Task: estimate the r2SCAN+rVV10 result for the reaction Ti-O + H2S → Ti-SH + H-O of one molecule with one Ti-O bond in glassy TiO2 (final state of the reaction at one typical site: 1.94 Å bond, attacked Ti with 6 O neighbors, leaving O with 3 Ti neighbors, angles to the bond 113° and 134°) (remark: a learned potential made the glass; other bonds change too; the molecule splits at another bond first).
Answer: net Bader charge of the titanium atom under attack 2.24 e, Bader charge on the leaving O atom -1.23 e, Bader charge q of the S from the incoming molecule -0.44 e and Bader charge of the transferred hydrogen 0.67 e